DFT results

- MgPbCl2Br2 [Cm]: GLLB-SC hole mass (harmonic mean over directions) 1.132 m_e
- Li5AgO2S [P4/mmm, No. 123], under uniaxial strain of +0.75% in the [100] direction: r2SCAN hole mass (harmonic mean over directions) 1.157 m_e
- hexagonal InGaO3 [P63/mmc], -2% biaxial strain in the (0001) plane: PBEsol hole mass (harmonic mean over directions) 1.727 m_e, energy relative to the unstrained cell 9.714 meV/atom, mean in-plane stress, positive in tension -6.809 GPa
- SnS2 [I4/m], +1.5% uniaxial strain along [001]: GLLB-SC hole mass (harmonic mean over directions) 0.884 m_e
- ScGaO3 [C2/m, No. 12]: PBE (remark: doubtful) hole mass (harmonic mean over directions) 1.406 m_e
- Mg6CdZnSe8 [Cmmm, No. 65], -0.5% equibiaxial strain in (100): LDA (remark: doubtful: the gap is so narrow that the bands may be inverted) hole mass (harmonic mean over directions) 0.409 m_e
- ZnSc2GeO6 [I4/m], on the lattice of ZnGa2GeO6: r²SCAN+rVV10 hole mass (harmonic mean over directions) 1.129 m_e
- CdCoF4 [Cmmm, No. 65]: PBE+U (remark: doubtful) hole mass (harmonic mean over directions) 8.280 m_e
- CsKSnCl6 [F-43m, No. 216], under uniaxial strain of -0.8% in the [001] direction: WC (remark: doubtful) hole mass (harmonic mean over directions) 1.870 m_e
- Al2TaNbO8 [I-4, No. 82]: PBE hole mass (harmonic mean over directions) 1.021 m_e
- Y2GaInN4 [R3m, No. 160], lattice fixed to that of Y2ScInN4: PBEsol hole mass (harmonic mean over directions) 0.616 m_e
- cubic CsGeBr3: r2SCAN hole mass (harmonic mean over directions) 0.068 m_e
- MgZnSn2O6 [R3]: PBE hole mass (harmonic mean over directions) 2.162 m_e
- Al2BN3 [P63mc, No. 186]: LDA hole mass (harmonic mean over directions) 0.796 m_e
- SnCS4 [C2/m, No. 12]: PBEsol hole mass (harmonic mean over directions) 0.200 m_e
- PtZrS4, two-dimensional (2D) nanosheet, lattice fixed to that of HfZrS4: r²SCAN+rVV10 hole mass (harmonic mean over directions) 0.720 m_e
- ZrSi5C6 [P3m1]: r2SCAN hole mass (harmonic mean over directions) 0.832 m_e
- Ca4CSI2 [C2/m, No. 12]: PBE (remark: doubtful) hole mass (harmonic mean over directions) 2.082 m_e
- Y2O2Te [I4/mmm], +2% biaxial strain in the (001) plane: r2SCAN hole mass (harmonic mean over directions) 0.461 m_e, energy relative to the unstrained cell 9.813 meV/atom, mean in-plane stress, positive in tension 4.011 GPa
- HfSe2, two-dimensional (2D) nanosheet: PBEsol hole mass (harmonic mean over directions) 0.174 m_e
- alarsite (AlAsO4), lattice fixed to that of AlPO4: PBEsol (remark: doubtful) hole mass (harmonic mean over directions) 4.040 m_e
- YCl3 [P63/m, No. 176], at 3 gigapascals: rSCAN (remark: doubtful) hole mass (harmonic mean over directions) 2.040 m_e
- HfZrGeO6 [P3m1]: PBE hole mass (harmonic mean over directions) 0.995 m_e, shear modulus (Hill average) 73.17 GPa, Young's modulus (Hill average) 198.0 GPa, elastic constant C11 319.9 GPa, elastic constant C12 157.2 GPa
- Zn2As2O7 [C2/m, No. 12]: PBE+D3(BJ) hole mass (harmonic mean over directions) 1.775 m_e